We ran optB88-vdW on magnesium pyrovanadate (space group C2/m, No. 12) and found that its energy of formation is -2.97 eV per atom. When Mg2V2O7 (triclinic, P-1) is measured, the formation enthalpy is -2835.9 kJ/mol (298 K).

When Ta3NbCo8Ga4 (space group Pm-3m) (no spin) is calculated with DFT (LDA), the density of states within about 0.4 eV of the Fermi level is 1.040 states/eV per atom.

We ran DFT (r2SCAN) on Ir1 Ru1 Y1 (space group Imma, No. 74) (-3.6% (001) biaxial strain, out-of-plane dimension fixed) and found that its mean distance to the nearest neighbour is 2.687 Å, its shortest distance from Ru to its first shell of neighbours is 2.488 Å and its longest distance from Ru to its first shell of neighbours is 2.627 Å.

When S2 Se4 Sn1 V2 (space group C2/m, No. 12) is calculated with rVV10, the volume is 21.7 Å³ per atom.